Simulation summary

crystal & functional & remark & result \\
\hline
F-43m BN(110) on F-43m YNiBi(110) & r2SCAN+rVV10 & - & work of separation W$_{sep}$ 1.39 J/m²; d$_{min}$ (film–substrate) 2.03 Å; interfacial dipole 1.33 eV \\
Immm Ti$_3$B$_4$(001) on a P4$_2$/mnm zinc fluoride (110) substrate & r2SCAN+rVV10 with HSE06 band edges & this method failed a lab check: a barrier's change between two metals on one substrate & n-type barrier height 1.40 eV; p-type barrier height 4.75 eV \\
WS2(0001)/RbLaS2(0001) stack & r2SCAN+rVV10 with HSE06 band edges & - & VBO (film − the substrate) -0.76 eV; CBO (film − the substrate) -2.69 eV \\
I4mm PZT 50/50 (110) [perovskite (100)] covered by Pnma cobalt monoboride (210) & r2SCAN+rVV10 & this method failed a lab check: work of separation & work of separation W$_{sep}$ 1.59 J/m² \\